At the rVV10 level, Mo3Re2S10 in Cm (remark: doubtful: the average over energy may be far from the value at the Fermi level itself, and can even change the other way) shows a density of states within about 0.4 eV of the Fermi energy of 0.433 states/eV per atom.